Calculated properties

PBE run on monoclinic Co2CuAu3In6 (P2/m, No. 10) finished: mean nearest-neighbour (NN) distance of cobalt for a coordination number of 10 = 2.798 Å, mean nearest-neighbour (NN) distance of copper for a coordination number of 10 = 2.801 Å
r²SCAN run on monoclinic Pt3CoSi4 (Cm, No. 8) finished: mean nearest-neighbour (NN) distance of cobalt for a coordination number of 10 = 2.549 Å